Computed values

Q: What does HISS give for substitutional H on an O site (H_O) in amorphous InGaZnO<sub>4</sub> quenched at 270 K/ps (remark: a learned potential made the glass; not checked against measurements; in r2SCAN it would probably ionise first at some sites)?
A: The σ(E<sub>m</sub>,min) over sites, metal-bound H → OH, q = +1 is 0.33 eV and the σ(E<sub>a</sub>,min) over sites for a single metal-to-metal H hop, q = +1 is 0.59 eV.

Q: What does DD-PBE0 give for two H sitting in one O vacancy of amorphous In-Ga-Zn oxide having In:Ga:Zn = 3:1:1 (remark: a learned potential made the glass; not checked against measurements)?
A: The σ(E<sub>a</sub>,min) over sites for a single metal-to-metal H hop, q = 0 is 0.31 eV and the SD across sites of the lowest single-hop E<sub>a</sub> (2 M–H → M–H + OH, charge state 0) is 0.39 eV.